antipolar o-Hf0.5Zr0.5O2 (001) film (Pbca, freestanding, 6 cation layers thick), indexed on a 10.0 × 5.2 × 5.1 Å cell, Hf and Zr in alternate planes, bare, doped with 1 Ge for Hf per 53 Å² cell, dopants in the middle layers
functional: r2SCAN on r2SCAN+rVV10 geometries
remark: not checked against measurements
energy of solution of germanium from rutile GeO2, forming monoclinic HfO2: 1.056 eV per Ge
absolute change on doping in the vacuum-level difference between the two faces: 0.11 eV

a-In–Ga–Zn–O with cation ratio In:Ga:Zn = 5:1:3, Ga atom (bonded to 4 O; 3.37 Å from the defect) at an O vacancy holding one H (charge +1; as H on metal; the missing O was bonded to 3 In and 1 Zn; nearest metals Zn at 1.9 Å, In at 2.1 Å, In at 2.2 Å, In at 2.8 Å and Zn at 3.0 Å)
functional: r²SCAN
remark: such values missed their lab check; a learned potential made the glass
⁷¹Ga quadrupole coupling C_Q (eQV_zz/h): -19.2 MHz
quadrupole asymmetry parameter η: 0.56

elementary step NH3(ads) + Cl(ads) → NH2(ads) + HCl(ads) on the Al-terminated (100) surface of NiAl
functional: optB88-vdW//rev-vdW-DF2
remark: the same calculation in rev-vdW-DF2 missed its lab check; a lower minimum lies just before the saddle; a reactant or product has no intact minimum
activation energy relative to the separately adsorbed reactants: 1.76 eV

α-cristobalite SiO2(101) with 4.9 single silanols per nm², band of the bend of OH bonded to Ga and Si (one mode per cell) at the reacting site after the step O-SiMe3* + GaMe3 → O-GaMe2* + SiMe4 (earlier: SiMe3(NMe2) binds at O-H and loses NMe2 as HNMe2), 1.6 nm² cell
functional: rev-vdW-DF2
remark: not checked against measurements; the product may have lower forms
IR intensity per cell with the field normal to the surface: 56 km/mol